Calculated properties

1. MgSn2ZnO4 (P4/nmm), at 4 GPa: r2SCAN+SOC hole eff. mass (directional harmonic avg.) 0.721 m_0
2. beta-silicon nitride (P63/m, No. 176), biaxial ε∥ = +2.25%, (11-20) plane: DFT-PBEsol static dielectric constant ε0 8.3; vs experimental value: unstrained Si3N4 (P63/m): static permittivity 7.9 (ceramic, hot-pressed, at 10 GHz)
3. SnCSi6 (R3m): DFT (LDA) VRH shear modulus G 63.22 GPa, aggregate Young's modulus Y (VRH) 157.5 GPa, single-crystal elastic constant C11 197.0 GPa, single-crystal elastic constant C12 63.29 GPa, single-crystal elastic constant C13 53.06 GPa, single-crystal elastic constant C33 197.7 GPa
4. Mn3Ni (Pm-3m): PET-OMat-S (machine-learned potential) (remark: not the ground state) atomic volume 11.3 Å³ per atom
5. MgCd2S3 (P3m1): DFT-PBE lowest zone-center optical phonon frequency (negative if imaginary) 39.70 cm^-1, average electronic part of the relative permittivity 5.370, orientationally averaged refractive index in the long-wavelength limit 2.317
6. rhombohedral ZrTaCSi (R3m, No. 160): DFT-PBEsol atomic volume 14.7 Å³ per atom
7. cubic TiAlCo4 (F-43m, No. 216): MACE-MPA-0 (machine-learned potential) VRH shear modulus G 71.97 GPa, aggregate Young's modulus Y (VRH) 192.1 GPa, single-crystal elastic constant C11 268.8 GPa, single-crystal elastic constant C12 155.6 GPa, single-crystal elastic constant C44 84.51 GPa
8. antiperovskite Ti3AlC: DFT-PBE mean density of states in a window of roughly ±0.2 eV centred on EF 0.609 states/eV per atom